First-principles data

We ran r2SCAN+rVV10 on the (010) AlBi2Se2BrCl4 surface (P-1, #2) (terminated by a half-occupied layer of Br over Cl, from the bulk band edges) and found that its E_vac − E_CBM is 4.97 eV.
We ran hybrid DFT (HSE06) on the (100) surface of HfVF6 (C2/m) (ending in half a plane of F over 2 F and HfV, from the bulk band edges) and found that its E_vac − E_CBM is 1.96 eV.
When the (311) ZnGd2O4 surface (C2/m, #12) (terminated by Gd2ZnO over 3 O, from the bulk band edges) is calculated with hybrid DFT (HSE06), the E_vac − E_CBM is 1.20 eV.
We ran hybrid DFT (HSE06) on the (101) surface of YPS4 (I41/acd) (ending in 3 S over Y2S2 and 2 S, from the bulk band edges) and found that its E_vac − E_CBM is 3.46 eV.
We ran DFT (r2SCAN) on the (100) surface of Ba2B2O5 (P21/c) (ending in O over Ba and O, from the bulk band edges) and found that its E_vac − E_CBM is -0.17 eV.
We ran hybrid DFT (HSE06) on the (110) surface of In2Te2S (Imm2) (ending in Te over In, from the bulk band edges) and found that its E_vac − E_CBM is 4.40 eV.
We ran hybrid DFT (HSE06) on the (010) surface of β-Ga2Se3 (Cc) (ending in half a plane of Ga2Se2 over GaSe, from the bulk band edges) and found that its E_vac − E_CBM is 4.42 eV.
When the (001) Ta2La3N5S2 surface (I4/mmm, #139) (terminated by S over La, from the bulk band edges) is calculated with DFT (r2SCAN), the E_vac − E_CBM is 4.67 eV.